Calculated properties

Crystal	Symmetry	Case	experiment	Theory	Remark	Result
GaAl(H2S)BrCl5·H2O	#2	-	-	r²SCAN+rVV10	-	bulk modulus B_0 10 GPa
TiAuIn	#216	temperature: 300, bands: hse06, carriers: holes, doping: 19	-	AMSET without the carriers' screening of phonons (r²SCAN's bands fitted to HSE06's, with spin-orbit coupling)	-	Fröhlich scattering rate for holes in the pristine material at room temperature 13.7 per ps; Seebeck coefficient calculated with AMSET at room temperature and a hole concentration of 10¹⁹ cm⁻³ 488 uV/K; p-type power factor anisotropy at room temperature (AMSET, best-axis peak over worst-axis value at the same doping) 1.0
Pt3Ga2(10-17) surface	#148	-	-	DFT-PBEsol	-	workfunction 5.0 eV
cadmium tellurite	#62	temperature: 300	-	Boltzmann equation in PET-MAD, on a structure that the potential relaxed and DFT didn't	-	MLIP-BTE fraction of phonon thermal conductivity arising from intermode tunneling at room temperature 54.05 %; relative weight of the four-phonon channel in the scattering of phonons that carry heat, from MLIP-based Boltzmann transport at room temperature 19.4 %; phonon MFP at 50% of cumulative κ_L at room temperature from the Boltzmann transport equation with an MLIP 4.1 nm; a-axis lattice thermal conductivity at room temperature (BTE, machine-learned potential) 1.01 W/mK; lattice thermal conductivity κ_b at room temperature from BTE calculations with an ML potential 0.78 W/mK; c-axis lattice thermal conductivity at room temperature from the Boltzmann transport equation with a machine-learned potential 0.70 W/mK
KTa2RuTe3	#6	-	-	vdW-DF3-opt2	-	mass per unit volume 7.91 g/cm3; decomposition energy ΔE_d (compound minus competing phases) 51 meV/atom; density of states at the Fermi level 0.53 per eV per atom
Tb2Hf2O7	#227	-	-	DFT-HSE06	4f levels left out	calculated band gap 4.8 eV
TiTa2O4N2	#2	-	-	r²SCANh	without LO-TO splitting	maximum zone-center phonon frequency (no LO-TO splitting) 844 1/cm
MnGaN2	Pna21	-	-	r²SCAN with the gap of HSE06, with independent particles	-	extinction coefficient κ of the film at a wavelength of 193 nm 1.36; optical constant n of the film at a wavelength of 193 nm 2.29
colquiriite lithium calcium hexafluoroaluminate	-	-	-	DFT-r2SCAN	-	ΔE_f -3.9 eV/atom
Sr3BiN	#194	-	-	r²SCAN+rVV10	-	cell volume per atom 29 Å³ per atom
AgCd2AlS4	#121	-	-	DFT-r2SCAN	-	mass per unit volume 4.35 g/cm3; decomposition energy ΔE_d (compound minus competing phases) 0 meV/atom; E_coh 3.41 eV/atom
InPo	#221	-	-	r²SCAN+rVV10	-	bulk modulus B_0 43 GPa
Cu2SiF8	#12	-	-	r²SCAN+U+rVV10	-	frequency of the lowest-lying optical mode 83 1/cm
RuN3F2	P-1	-	-	an optimally tuned hybrid (PBE-based)	-	short-range HFX fraction α_SR (tuned) 23.2 %; quadratic spread of the Wannier function used to tune the functional 2.26 Å²
La2YPo3	#164	-	-	DFT-r2SCAN	-	bulk modulus B_0 53 GPa
Li4H	#166	-	-	DFT-r2SCAN	-	G-modulus 9 GPa; E 23 GPa
Ni2B	I4/mcm	(312) surface, no spin	-	DFT-r2SCAN	-	surface energy σ 2.5 J/m²
Ca3Ag4I10	#2	-	-	DFT-r2SCAN	-	calculated minimum vertical gap between the valence and conduction bands 3.04 eV
BaPr2Te2F4	I4/mmm	-	-	DFT-HSE06	4f levels left out	calculated band gap 1.4 eV
marcasite iron ditelluride(1 1 0) surface	-	without spin polarization	-	DFT-r2SCAN	-	surface energy σ 1.0 J/m²
K2CuCdSiAs3	#6	gap: HSE06, wavelength: 589, thickness: 500	-	HSE06 (with r²SCAN's spin-orbit coupling added)	-	calculated fundamental gap including spin–orbit effects 0.80 eV; calculated difference between the minimum direct and fundamental band gaps including spin–orbit coupling 0.00 eV
Be3Mo2N4	#187	-	-	DFT-r2SCAN	-	mass per unit volume 6.11 g/cm3; decomposition energy ΔE_d (compound minus competing phases) 188 meV/atom; E_coh 5.40 eV/atom; density of states at the Fermi level 0.41 per eV per atom
In2GeCl6	Fm-3m	-	-	r²SCAN+rVV10	-	bulk modulus B_0 22 GPa
PbInSeI	R3m	-	-	r²SCAN+rVV10	-	max. principal κ_L (300 K, BTE, r2SCAN) 0.81 W/mK
TiTaReOs(11-20) surface	#166	-	-	DFT-r2SCAN	-	surface energy σ 3.3 J/m²
Si3C4P	P-43m	-	-	DFT-PBEsol	-	cell volume per atom 10 Å³ per atom
KF	Fm-3m	-	density = 2.48 g/cm³ (carobbiite), cohesive energy = 735 kJ/mol (atomization energy of the solid, per formula unit)	DFT-r2SCAN	-	mass per unit volume 2.57 g/cm3; decomposition energy ΔE_d (compound minus competing phases) -549 meV/atom; E_coh 3.79 eV/atom
HfNb3Zn	#107	-	-	DFT-r2SCAN	-	ΔE_f -0.1 eV/atom
Ag3Cd3Ga11Te20	R3	temperature: 300	-	Boltzmann equation in PET-MAD, on a structure that the potential relaxed and DFT didn't	-	average lattice thermal conductivity at room temperature from the Boltzmann transport equation with a machine-learned potential 0.21 W/mK; lattice thermal conductivity along the most conductive direction at room temperature from the Boltzmann transport equation with a machine-learned potential 0.25 W/mK; lowest directional lattice thermal conductivity at room temperature from the Boltzmann transport equation with a machine-learning interatomic potential 0.19 W/mK; κ_L anisotropy (max/min) at room temperature from the phonon BTE with an ML potential 1.32; orientation-averaged phonon thermal conductivity at room temperature excluding phonon-isotope scattering (BTE with MLIP force constants) 0.21 W/mK; mode-averaged relative phonon linewidth ⟨Γ/ω⟩ (MLFF + BTE, 300 K) 5.14 %
Zn2SnSiN4	#7	-	-	r²SCAN, without spin-orbit coupling, over all directions	-	CBM effective mass 0.23 m₀
Mg2Cd8Sb3As17	#5	-	-	r²SCAN+rVV10	-	ΔE_f -0.2 eV/atom
Mg2TiH6	#164	-	-	r²SCAN, from the optical spectrum	-	intraband plasma energy ħω_p 2.36 eV